Simulation summary

r2SCAN predicts that Os6Th2Sr2NaSi6 (I4/mmm) has a shear modulus of 45 GPa and a Young's modulus of 107 GPa.